subsurface interstitial P under the Co/Si-terminated CoSi2(110) surface, 1.2 P atoms/nm², most stable site 2.15 to 4.3 Å deep by rev-vdW-DF2 (remark: this method missed its lab check on pure metals) -> energy change on absorbing one phosphorus atom from PH3 gas, leaving 3/2 H2 in the gas phase (negative if energy is released) 2.22 eV, ΔE vs. P(ads) 3.21 eV